Calculated properties

We ran r2SCAN meta-GGA on KCoH8 (I-4m2) and found that its density is 1.80 g/cm³, its energy above competing phases is 81 meV/atom and its cohesive energy is 2.46 eV/atom.
When rhombohedral strontium disilicide (R-3m) is calculated with r2SCAN meta-GGA, the density is 3.19 g/cm³, the energy above competing phases is 54 meV/atom, the cohesive energy is 4.08 eV/atom and the states at Fermi level is 0.20 per eV per atom. Experiment gives SrSi2 (phase not stated) a density of 3.35 g/cm³ (cubic).
When CrRu3Si3Te (R3) is calculated with r2SCAN meta-GGA, the density is 7.99 g/cm³, the energy above competing phases is 366 meV/atom, the cohesive energy is 5.06 eV/atom and the states at Fermi level is 0.30 per eV per atom.
We ran r2SCAN+rVV10 on monoclinic Tl3BSe3 (P2_1/m) and found that its density is 7.53 g/cm³, its energy above competing phases is -7 meV/atom and its cohesive energy is 3.45 eV/atom.
We ran r2SCAN+U on trigonal KMn4NCl6 (P3) and found that its density is 2.70 g/cm³ and its energy above competing phases is 39 meV/atom.
We ran DFT (PBE) on tetragonal Ta4PtSi (P4/nbm) and found that its density is 15.33 g/cm³, its energy above competing phases is 12 meV/atom, its cohesive energy is 7.62 eV/atom and its states at Fermi level is 0.24 per eV per atom.
When trigonal nickel diselenide (P-3m1) is calculated with r2SCAN+rVV10, the density is 6.64 g/cm³, the energy above competing phases is 5 meV/atom, the cohesive energy is 3.78 eV/atom and the states at Fermi level is 0.43 per eV per atom. Experimentally, NiSe2 (penroseite, Pa-3) has a density of 6.7 g/cm³ (from X-ray cell).
When CuTaF6 (Fm-3m) is calculated with r2SCAN meta-GGA, the density is 4.36 g/cm³, the energy above competing phases is 72 meV/atom and the cohesive energy is 5.03 eV/atom.
When 4H hexagonal perovskite BaCrO3 is calculated with r2SCAN meta-GGA, the density is 6.16 g/cm³, the cohesive energy is 5.45 eV/atom and the states at Fermi level is 0.64 per eV per atom.
We ran r2SCAN meta-GGA on orthorhombic Na2MnTe2 (Ibam) and found that its density is 4.02 g/cm³, its energy above competing phases is -31 meV/atom and its cohesive energy is 2.94 eV/atom.
We ran r2SCAN meta-GGA on tetragonal RbBiF4 (I4_1md) and found that its density is 5.56 g/cm³, its energy above competing phases is 37 meV/atom and its cohesive energy is 3.83 eV/atom. When RbBiF4 (Fm-3m) is measured, the density is 6.3 g/cm³.
When NiCoF6 (P-31c) is calculated with r2SCAN+U, the density is 4.53 g/cm³.
When monoclinic Hg2Pt3O8 (C2/m) is calculated with r2SCAN meta-GGA, the density is 10.71 g/cm³, the energy above competing phases is 15 meV/atom and the cohesive energy is 3.68 eV/atom.
When triclinic (C2N2SCl2)2(Cl2) (P-1) is calculated with r2SCAN+D4, the density is 1.92 g/cm³.
When hexagonal HfNbSnB (P-6m2) is calculated with r2SCAN meta-GGA, the density is 9.59 g/cm³, the energy above competing phases is 48 meV/atom, the cohesive energy is 6.14 eV/atom and the states at Fermi level is 0.29 per eV per atom.
We ran r2SCAN meta-GGA on marcasite-type ruthenium diphosphide (Pnnm) and found that its density is 6.19 g/cm³, its energy above competing phases is -76 meV/atom and its cohesive energy is 5.05 eV/atom. Experiment gives it a density of 6.256 g/cm³ (loellingite, 298 K).
We ran r2SCAN+U on 2H-barium manganite (P6_3/mmc) and found that its density is 5.83 g/cm³ and its energy above competing phases is -26 meV/atom. In the lab, BaMnO3 (β, hexagonal, P63/mmc) shows a density of 6.11 g/cm³ (X-ray density).
When triclinic K4MgTe3O12 (P1) is calculated with r2SCAN meta-GGA, the density is 4.11 g/cm³, the energy above competing phases is 33 meV/atom and the cohesive energy is 3.89 eV/atom.
When triclinic CuGa2I7 (P1) is calculated with r2SCAN+rVV10, the density is 4.90 g/cm³, the energy above competing phases is 5 meV/atom and the cohesive energy is 2.52 eV/atom.
We ran r2SCAN meta-GGA on trigonal potassium hexafluoroiridate(IV) (P-3m1) and found that its density is 4.83 g/cm³, its energy above competing phases is -71 meV/atom and its cohesive energy is 3.99 eV/atom.
When monoclinic U2TiTaN6 (C2/m) is calculated with r2SCAN meta-GGA, the density is 11.30 g/cm³, the cohesive energy is 6.75 eV/atom and the states at Fermi level is 0.36 per eV per atom.
We ran r2SCAN meta-GGA on RbVP2S7 (C2) and found that its density is 2.56 g/cm³, its energy above competing phases is -31 meV/atom and its cohesive energy is 3.76 eV/atom.
When monoclinic Sn2(BF4)F3 (C2/m) is calculated with r2SCAN+rVV10, the density is 4.26 g/cm³, the energy above competing phases is 7 meV/atom and the cohesive energy is 4.67 eV/atom.
When α-ruthenium tetraphosphide (P2_1/c) is calculated with r2SCAN meta-GGA, the density is 4.82 g/cm³, the energy above competing phases is 17 meV/atom and the cohesive energy is 4.48 eV/atom. As measured, it has a density of 4.86 g/cm³ (r (CdP4 type), 298 K, X-ray density).
We ran r2SCAN+rVV10 on RaO (Fm-3m) and found that its density is 8.68 g/cm³ and its cohesive energy is 4.86 eV/atom.
When orthorhombic CsAcCdTe3 (Cmcm) is calculated with DFT (PBE), the density is 5.39 g/cm³, the energy above competing phases is -13 meV/atom and the cohesive energy is 3.24 eV/atom.
We ran r2SCAN+rVV10 on Mg3As2Cl12 (P3) and found that its density is 2.45 g/cm³, its energy above competing phases is 19 meV/atom and its cohesive energy is 3.19 eV/atom.
When NaBeP (P-6m2) is calculated with r2SCAN+rVV10, the density is 2.03 g/cm³, the energy above competing phases is 24 meV/atom and the cohesive energy is 3.41 eV/atom.
We ran r2SCAN meta-GGA on cubic MgTiRh6B (F-43m) and found that its density is 9.58 g/cm³, its energy above competing phases is 14 meV/atom, its cohesive energy is 5.58 eV/atom and its states at Fermi level is 0.56 per eV per atom.
When triclinic RbGaSn2S6 (P1) is calculated with r2SCAN+rVV10, the density is 3.68 g/cm³, the energy above competing phases is 24 meV/atom and the cohesive energy is 3.72 eV/atom.
We ran r2SCAN+U on Fe(BF4)F (P4/n) and found that its density is 3.33 g/cm³.
We ran r2SCAN meta-GGA on trigonal Ti3Ta6C7Br2 (P3m1) and found that its density is 10.34 g/cm³, its energy above competing phases is 40 meV/atom, its cohesive energy is 7.43 eV/atom and its states at Fermi level is 0.27 per eV per atom.